Simulation summary

RPBE gives the (100) face of cubic CTi2 a RPBE-calculated oxygen adsorption energy ΔE_O* of -3.34 eV.